Computed values

Q: What does r2SCAN+rVV10 give for Tl2GeI2Cl2 in I4/mmm?
A: The EFG V$_{zz}$ (I) is 21.1 ×10²¹ V/m², the EFG asymmetry parameter η at the I site is 0.00, the unsigned quadrupole coupling constant (QCC) of I is 351 MHz, the I NQR frequency ν$_{NQR}$ (highest line) is 105 MHz, the EFG V$_{zz}$ (Cl) is 12.2 ×10²¹ V/m² and the EFG asymmetry parameter η at the Cl site is 0.12.

Q: What does r2SCAN give for Ag$_{5}$RbSe$_{3}$ in P4/nbm?
A: The bulk resistivity times mean free path along the axis where the product is largest is 786 ×10⁻¹⁶ Ω m².

Task: estimate the r2SCAN result for Al$_{6}$Ga$_{2}$Ag$_{3}$ in R-3m.
Answer: shear modulus 16.6 GPa, Young's modulus (Y) 47.1 GPa, Poisson's ratio σ 0.41, mass per unit volume 5.74 g/cm^3, incompressibility K 90.8 GPa and A^U 2.3

Q: What does r2SCAN give for Ba2Ir2Sn2B in C2/m?
A: The real part of the dielectric function at 633 nm is 4.9 and the imaginary part of the relative permittivity at 633 nm is 9.6.

Task: estimate the r2SCAN result for Li2CaSiS4 in I-42m.
Answer: d$_{NN}$(Si–S) 2.13 angstrom, d$_{NN}$(Li–S) 2.43 angstrom and d$_{NN}$(Ca–S) 3.04 angstrom

Q: What does r2SCAN give for HfBa$_{5}$N$_{4}$F$_{2}$ in Amm2?
A: The ∂E$_{g}$/∂p is 33.8 meV/GPa, the calculated volumetric deformation potential of the energy gap is -1.99 eV, the calculated dE_g^dir/d ln V is -1.95 eV and the incompressibility K is 59.0 GPa.

Q: What does r2SCAN give for AgPdTa$_{3}$ in I4mm?
A: The ΔE$_{f}$ is -0.08 eV atom⁻¹.

Q: What does r2SCAN shifted to the HSE06 gap give for PdCaGeO$_{5}$ in C2/c?
A: The calculated offset of the absorption onset above the band gap is 0.29 eV, the direct absorption onset at α = 10 μm⁻¹ is 2.61 eV, the absorption coefficient at 589 nm from direct transitions is 5.2 per μm and the ideal solar cell efficiency for a 0.5 μm thick absorber with direct absorption only is 19.7 %.